substitutional O on the N site at the Σ5 (310)/[001] STGB of rock-salt TiN, one segregated atom for every 0.57 nm² of boundary; RPBE (remark: not checked against measurements); ΔW_sep per solute atom (Rice-Wang), solute at the most stable site of either fracture surface, negative for embrittlement: -0.15 eV
CdTe (F-43m) with N replacing 1.56% of the Te atoms (2.3×10²⁰ cm⁻³), without spin-orbit coupling, r2SCAN+rVV10 cell size and shape kept as before doping, periodically spaced neutral dopants; r²SCAN (remark: the same calculation in HSE06 missed its lab check); band-filling shift of the absorption edge for as many holes in the rigid bands of the dopant-free host: 0.161 eV; m_opt (pristine host, rigid-band model, equal hole density): 0.599 m0; ħω_p (unscreened, undoped host in the RBA, equal hole density): 0.721 eV
hydroxylated bixbyite In2O3(111) surface with 3.4 bridging OH groups per nm², surface In atom (bonded to 5 O, and to N of the adsorbate; 1.6 Å below the adsorbate-free surface's top heavy atom) beside reacted Hf(NMe2)4 (turned into C8H25HfN4 (with H from the slab, on In and O)), surface concentration Γ = 0.56 nm⁻²; r2SCAN ΔSCF on r2SCAN+rVV10 geometries (remark: its lab check passed, but had no case like this; other products may be lower); binding energy offset of the indium 3d5/2 photoemission peak from the substrate's own peak: 0.20 eV; In 3d5/2 initial-state shift vs. the substrate line: 0.28 eV; core-hole screening contribution to the In 3d5/2 BE shift relative to the substrate signal: -0.08 eV
a 6-atom Ti cluster on β-Si3N4(10-10) with 4.5 NH2 and 4.5 NH per nm², lowest form found, unreacted with the surface; rev-vdW-DF2 (remark: the same calculation in r2SCAN+rVV10 missed its lab check; may include a change of the surface itself; rests on an intact structure that is metastable against reacting with the surface); energy gain per atom on clustering of isolated adatoms (positive if clustering is favorable): 1.89 eV; ΔE for detaching one adatom to infinite separation on the surface: 2.19 eV; formation energy per atom relative to the bulk metal: 1.84 eV; per-atom atomization energy of the supported cluster, to free atoms and the bare surface: 3.55 eV; dissociation energy into adsorbed 4-atom and 2-atom clusters: 2.80 eV; dissociation energy into adsorbed 3-atom and 3-atom clusters: 2.34 eV
ordered Hf0.5Zr0.5O2 (No. 4), beryllium on the hafnium site, chemically ordered alloy; r²SCAN (remark: this charge state isn't settled); net atomic charge of Be from Bader analysis, defect charge state +4: 1.76 e; net atomic charge of Be from Bader analysis, defect charge state +2: 1.77 e; net atomic charge of Be from Bader analysis, defect charge state +1: 1.76 e
H adatom on Al/Sc-terminated Al3Sc(111) with 8.6 CH3 per nm² preadsorbed, slab area 1.16 × 10⁻¹⁴ cm² per cell; rev-vdW-DF2 (remark: this method missed its lab check on clean surfaces); formation energy with H2(g) as the reference state: -0.30 eV; ΔΔE_ads vs. clean surface (positive = weaker binding): 0.13 eV
4H-SiC (P63mc), C on Si's site next to C on Si's site, 4H polytype, charge +1, spin 1/2, on the quasi-cubic site of Si and the quasi-cubic site of Si, about C1 symmetry, nucleus: C with 1 C at 1.66 Å and 3 Si at 1.92 to 1.94 Å, 2.51 Å from the atom with the most spin; DD-PBE0 on HSE06 geometries; carbon-13 contact hyperfine coupling: 49.4 MHz; dipolar ¹³C hyperfine coupling constant T (A∥ = a_iso + 2T): 5.87 MHz; atomic spin population (Voronoi partitioning): 0.056 electrons
the gas-phase dissociative electron attachment e⁻ + GeMe3(dmp) → GeMe3⁻ + dmp, dmp: 3-dimethylaminopropyl; ωB97M-V//ωB97X-D3(BJ) (remark: not checked against measurements); minimum energy thermochemically required for the reaction at 0 K: 2.12 eV
migration of Ta vacancies along the (10-11) twin boundary in TaN with the WC structure; RPBE (remark: not checked against measurements); energy change on moving the defect from bulk TaN to the boundary (negative if energetically favourable): -1.06 eV
amorphous InGaZnO4 with an amorphous SiO2 overlayer, O atom (bonded to 1 Zn at 1.99 Å and 2 In at 2.04 Å; 3.5 Å from the defect's centre; 1.2 Å into the amorphous InGaZnO4 from the interface) at an O vacancy with added H (charge +1; 1.3 Å into the amorphous SiO2 from the interface) in a stack; HSE06 (remark: one small model of the interface; includes a wider rearrangement of the stack; atoms move off their sites; the passivant doesn't stay bonded at the defect; a lower structure may be missing); ground-state IAO charge of O: -0.98 e
bare CuO(111), reaction Cu* + 2 H(Me2amd)(g) → Cu vacancy holding 2 H + Cu(Me2amd)2(g) (Me2amd = N,N'-dimethylacetamidinate) at a top Cu atom (originally bonded to 3 O), 1.39 nm² cell; RPBE//r2SCAN+rVV10 (remark: r2SCAN+rVV10 missed its lab check on which materials etch; another spin state is close in energy; its electronic state is in doubt; r2SCAN+rVV10 distorts this crystal's cell); net reaction energy per atom removed: 0.38 eV
product complex of the gas-phase reaction Al(CH3CH(CH3)O)(CH3)2 + SiCl(OSiH3)3 → Al(CH3CH(CH3)O)(CH3)Cl + Si(CH3)(OSiH3)3, singlet; second reactant: a molecular model of a chloride; surface modeled: silica; ωB97X-D3(BJ); length of the Al–C bond that is cleaved in the reaction: 4.19 Å; MBO of the Al–C bond that breaks in the reaction: 0.00; length of the Si–Cl bond that is cleaved in the reaction: 3.77 Å; MBO of the Si–Cl bond that breaks in the reaction: 0.00; Al–Cl separation for the bond created by the reaction: 2.14 Å; Mayer bond order of the Al–Cl bond formed in the reaction: 1.07